| formula | space group | method | result |
|---|---|---|---|
| La4SnBiTe2 | P2/m | r2SCAN+rVV10 | number of electrons in occupied 5p states per Sn atom 3.0; band center ε_5p − E_F of occupied Sn states -1.32 eV; number of electrons in occupied 6s states per Bi atom 1.6; band center ε_6s − E_F of occupied Bi states -10.76 eV; number of electrons in occupied 6p states per Bi atom 3.7; band center ε_6p − E_F of occupied Bi states -2.22 eV |
| MgSiP2 (magnesium silicon phosphide) | Pna2_1 | r2SCAN meta-GGA | electron effective mass along [100] 0.34 m_e; m_e* along b 0.67 m_e; electron effective mass along c 1.9 m_e |
| TmFe4Si2 | Pnnm | r2SCAN meta-GGA | Tm 5d PDOS at E_F (states/eV/Tm atom) 0.41; Fe 3d PDOS at E_F (states/eV/Fe atom) 0.41; Si 3p PDOS at E_F (states/eV/Si atom) 0.29 |
| Ca2Rh3PtGe4 | P-4m2 | r2SCAN meta-GGA | electric field gradient V_zz at Ca 1.01 ×10²¹ V/m²; η_Q(Ca) 0.06; magnitude of e²qQ/h at the Ca site 0.992 MHz; maximum calcium nuclear quadrupole resonance (NQR) frequency 0.212 MHz |